DD-RSH-CAM gives Li3S4V in I-42m a theoretical DD-RSH-CAM minimum direct gap minus fundamental gap of 0.09 eV.

DD-RSH-CAM with spin-orbit coupling predicts that malayaite (CaO5SiSn) has a theoretical DD-RSH-CAM minimum direct gap minus fundamental gap of 0.15 eV.